crystal  space group  system  functional  strain energy [meV per atom]  σ (uniaxial, tension positive) [GPa]
Ca3As2P  P-62m, hexagonal  ε_[0001] = -0.75%, uniaxial  SevenNet-0 (machine-learned potential)  0.253  -0.414